Q: What does transition-state theory on HSE06-D3(BJ)//r2SCAN+rVV10 with a ωB97M-V cluster correction give for the reaction O-H* + O-AlMe(OiPr)* → (O)2Al(OiPr)* + CH4 (later ligand exchange; following O-H* + AlMe2(OiPr) → O-AlMe(OiPr)* + CH4; the grafted Al is bonded to one O and one OH of the surface) on α-cristobalite SiO2(101) with 4.9 single silanols per nm² (1.63 nm² cell) (remark: r2SCAN+rVV10 missed its lab check on barriers)?
A: The log10 of the rate constant of crossing the barrier in s⁻¹ (100 °C) is 1.4, the log10 of the rate constant of crossing the barrier in s⁻¹ (200 °C) is 3.8, the log10 of the rate constant of crossing the barrier in s⁻¹ (300 °C) is 5.3 and the log10 of the rate constant of crossing the barrier in s⁻¹ (400 °C) is 6.4.